{"compound": "SrPdZnGa", "space_group": "R3m", "method": "PET-OMat-S (machine-learned potential)", "compression modulus [GPa]": 48}